r2SCAN+rVV10 run on free-standing (100) slab of polar orthorhombic (Pca21) ZrO2 with 6 cation layers, polar axis c, with 2 H2O taken up on each face per 26 Å² cell (remark: not checked against measurements; the bare film is only metastable; sensitive to the arrangement of H) finished: ΔIP vs. bare film (bulk VBM reference, mean of both surfaces) = -1.49 eV
one-shot HSE06 on r2SCAN+rVV10 orbitals and geometries run on isolated slab with 6 metal-atom layers built from bulk non-polar Pbcn Hf0.5Zr0.5O2 in the (100) orientation, indexed on a 4.9 × 5.7 × 5.2 Å cell, Hf and Zr in alternate planes, with 1 × (O replaced by NH) on each face per 30 Å² cell (remark: not checked against measurements; the bare film is only metastable; it may have no barrier to the lower form; sensitive to the arrangement of H; only metastable) finished: ΔIP vs. bare film (bulk VBM reference, mean of both surfaces) = -1.13 eV